Computed values

1. Al4SiS4 (Cc, no. 9): r²SCAN mean distance from the Al site to its first shell of neighbours 2.875 Å
2. GaCe (Pm-3m, no. 221): PBEsol+D3(BJ) volume 21.8 Å³ per atom
3. AlGaSe2 (I4/mcm, no. 140), (001) plane strained biaxially by +1.5%: HSE06 calculated smallest direct gap 0.765 eV, energy relative to the unstrained cell 1.877 meV/atom, mean in-plane stress, positive in tension 0.866 GPa
4. trigonal barium disilicide (P-3m1, no. 164), -3% axial strain in the [1-100] direction: MS-PBEl density of states within about 0.2 eV of the Fermi level 0.248 states/eV per atom, mean Fermi velocity 5.665 10⁵ m/s, energy relative to the unstrained cell 7.027 meV/atom, uniaxial stress, positive in tension -2.914 GPa